antipolar orthorhombic HfO2 (space group Pbca) with an anion-site N fraction of 3.12% and a compensating O-site vacancy fraction of 1.56%, clamped to the polar phase's (111) plane at +2% biaxial strain, in its own lowest orientation, Hf32O61N2 cell | DFT (LDA) (remark: not checked against measurements) | energy relative to the polar o-phase (Pca2_1) film -11.8 meV per formula unit
Y-doped antipolar orthorhombic Pbca HfO2 with 6.25% Y on the cation sites and 1.56% charge-compensating O vacancies on the O sites, clamped to the polar phase's (001) plane at -2% biaxial strain, in its own lowest orientation, one quasi-random Hf30Y2O63 cell | DFT-r2SCAN (remark: not checked against measurements) | energy relative to the polar o-phase (Pca2_1) film -38.6 meV per formula unit